First-principles data

Within DFT (r2SCAN), ZnSiPSb [Cc, No. 9] ((001) biaxial strain, ε = +0.75%) is found to have a d_max from Si to its first coordination shell of 2.581 angstrom and an ε⊥ (normal to the (001) plane) of -0.716 %.

In4SiGeS2Te4 [Amm2, No. 38] (under an applied pressure of 0.5 GPa) was studied in DFT-PBEsol, where its d_max from Si to its first coordination shell equals 2.324 angstrom and its (V − V0)/V0 equals -1.138 %.

Within hybrid DFT (HSE06), Mg3ZnSi2O8 [Cm, No. 8] (+3% axial strain in the [001] direction) is found to have a d_max from Si to its first coordination shell of 1.865 angstrom and a mean transverse strain ε_trans of -0.715 %.

Within DFT (r2SCAN), GeSi3 [Cc, No. 9] (-1.5% axial strain in the [100] direction) is found to have a d_max from Si to its first coordination shell of 2.444 angstrom and a mean transverse strain ε_trans of 0.277 %.

Within hybrid DFT (HSE06), Ag2CdSiSeTe3 [Cm, No. 8] ((100) biaxial strain, ε = -1.2%) is found to have a d_max from Si to its first coordination shell of 2.536 angstrom and an ε⊥ (normal to the (100) plane) of 1.016 %.

Au4SnSiBi4 [Pm, No. 6] ((001) biaxial strain, ε = +0.75%) was studied in DFT-PBEsol, where its d_max from Si to its first coordination shell equals 2.504 angstrom and its ε⊥ (normal to the (001) plane) equals -1.070 %.

CrB-type YSi [Cmcm] (-0.8% uniaxial strain along [100]) was studied in DFT (r2SCAN), where its d_max from Si to its first coordination shell equals 2.500 angstrom and its mean transverse strain ε_trans equals 0.197 %.

Within DFT (r2SCAN), SiSn [Fmmm, No. 69] is found to have a d_max from Si to its first coordination shell of 2.624 angstrom.

orthorhombic barium disilicide [Pnma, No. 62] ((010) biaxial strain, ε = -0.8%) was studied in DFT (r2SCAN), where its d_max from Si to its first coordination shell equals 2.414 angstrom and its ε⊥ (normal to the (010) plane) equals 0.532 %.

SiC [Imm2] (+1.5% biaxial strain in the (010) plane) was studied in DFT-PBEsol, where its d_max from Si to its first coordination shell equals 1.949 angstrom and its ε⊥ (normal to the (010) plane) equals -0.534 %.

Ag2CdSiS4 [Pmn21, No. 31] was studied in DFT (r2SCAN), where its d_max from Si to its first coordination shell equals 2.145 angstrom.

Within DFT (r2SCAN), Si3C2 [Cm, No. 8] ((001) biaxial strain, ε = -1.6%) is found to have a d_max from Si to its first coordination shell of 2.346 angstrom and an ε⊥ (normal to the (001) plane) of 1.198 %.

Within r2SCAN+D3(BJ), dehydroxylated pyrophyllite (Al2Si4O11) [P-1] (+1.5% uniaxial strain along [010]) is found to have a d_max from Si to its first coordination shell of 1.634 angstrom and a mean transverse strain ε_trans of -0.405 %.

shirokshinite (KNaMg2Si4O10F2) (-3% axial strain in the [100] direction) was studied in DFT (r2SCAN), where its d_max from Si to its first coordination shell equals 1.645 angstrom and its mean transverse strain ε_trans equals 0.755 %.

GeSi5C2 [Amm2, No. 38] (under an applied pressure of 4.5 GPa) was studied in DFT (r2SCAN), where its d_max from Si to its first coordination shell equals 2.274 angstrom and its (V − V0)/V0 equals -3.233 %.

Within DFT (r2SCAN), SnSiO4 [Cmmm, No. 65] is found to have a d_max from Si to its first coordination shell of 1.865 angstrom.

Mg4Si3GeN8 [P1, No. 1] (+2.4% axial strain in the [010] direction) was studied in DFT (r2SCAN), where its d_max from Si to its first coordination shell equals 1.782 angstrom and its mean transverse strain ε_trans equals -0.613 %.